First-principles data

Crystal; Symmetry; Case; Functional; Calculated band gap [eV]
Ca2ScSbO6; P21/c; (010) surface, 11.3 Å film; DFT-HSE06; 4.1